Computed values

formula	symmetry	method	remark	result
chalcopyrite CuBSe2	I-42d	r2SCAN meta-GGA	-	photon energy at which the absorption coefficient reaches 10 μm⁻¹ 2.712 eV; reflectance R at λ = 589 nm 29.87 %; refractive index at 589 nm 3.410; k (589 nm) 0.002; refractive index at 193 nm 2.717; k (193 nm) 1.726
RbCN	Pmmn	r2SCAN meta-GGA	without LO-TO splitting	ω_max(Γ) 2139 cm-1
HfWO4	P4/nmm	PET-OMat-S (machine-learned potential)	-	mean atomic volume 10.8 A^3/atom
K4NiP2	R-3m	DFT (PBEsol)	not the ground state	formation energy from the elements -0.23 eV per atom